Computed values

RPA+ on HSE06's orbitals predicts that silicon hopping between interstitial positions in zinc-blende gallium(III) phosphide (q = +2) has an activation energy for 3D migration of 0.88 eV.

DFT-r2SCAN predicts that nitrogen hopping between interstitial positions in zircon-type hafnium orthosilicate (q = -3) (remark: this method missed its lab check) has a migration energy along the [0 1 0] direction of 1.64 eV.

DFT-r2SCAN gives manganese hopping between interstitial positions in θ-aluminum oxide (q = 0, unpaired electrons: 3) a migration energy along [0 1 0] of 0.03 eV, an upper-bound migration energy E$_{m}$ parallel to the (2 0 -1) plane of 2.24 eV and an upper limit of the migration energy for three-dimensional diffusion of 2.65 eV.

RPA+ on r2SCAN's orbitals gives sodium hopping between interstitial positions in orthorhombic disilicon dinitride oxide (q = +1) (remark: this method missed its lab check) a migration energy along the [0 0 1] direction of 0.56 eV.

r2SCAN on a learned potential's paths gives tantalum diffusion via vacancies in WTa in Fd-3m, #227 (path: the easiest) a migration energy of 1.07 eV.

DFT-HSE06 gives Na migration by the interstitial mechanism in HfO2 (monoclinic, charge +1) (remark: this method missed its lab check) an activation energy for migration in the (-1 0 2) plane of 2.69 eV.

CCSD(T) embedded in RPA+ predicts that Sn migration by the interstitial mechanism in Si3N4 (β-phase, charge 0) (remark: this method missed its lab check) has a migration energy along the [0 0 1] direction of 0.10 eV.

DFT-r2SCAN gives Sn migration by the vacancy mechanism in SiC in P63mc (4H, on Si's site, paired with a vacancy of Si, charge -2, unpaired electrons: 2) a (0 0 1) in-plane migration barrier of 2.93 eV, a highest saddle-point energy for solute jumps of 1.82 eV and an upper limit of the migration energy for three-dimensional diffusion of 4.30 eV.

r2SCAN on a learned potential's paths predicts that B migration by the vacancy mechanism in CrB4 in Pnnm (path: the easiest) has a migration energy of 1.28 eV.

DFT-HSE06 gives bromine hopping between interstitial positions in ordered zinc-blende Si$_{0.5}$Ge$_{0.5}$ (q = +1) (remark: At the highest saddle the closed shell isn't the lowest electronic state; not checked against measurements) an activation energy for 3D migration of 1.99 eV.

DFT-r2SCAN predicts that Be migration by the interstitial mechanism in C in Fd-3m (diamond-cubic, charge +2) has a migration barrier for 3D diffusion of 1.35 eV.

DFT-HSE06 gives hydrogen hopping between interstitial positions in rock-salt magnesia (q = -1) a migration barrier for 3D diffusion of 0.87 eV.

DFT-r2SCAN predicts that diffusion of the $\mathrm{Na_{Zn}}$-$\mathrm{V_{Zn}}$ complex in zinc-blende ZnTe (q = -3) (remark: The guest and the vacancy have formal charges of one sign, so they may repel, and be kept together only by the definition; In r2SCAN a form with the empty site further from the guest, or the host further rearranged, lies up to 0.2 eV below the lowest compact form) has a migration barrier for 3D diffusion of 1.24 eV.

HSE06 on a learned potential's paths predicts that Zn migration by the vacancy mechanism in Zn4SeS3 in P-43m (charge: 2, path: the easiest) has a migration energy of 1.08 eV.

DFT-r2SCAN gives silver hopping between interstitial positions in rutile titania (q = +2, unpaired electrons: 1) (remark: The test that the top is a first-order saddle didn't settle; this method missed its lab check) a migration energy along the [0 0 1] direction of 0.44 eV.

DFT-r2SCAN predicts that copper hopping between interstitial positions in diamond-cubic silicon (q = +1) has a migration barrier for 3D diffusion of 0.07 eV.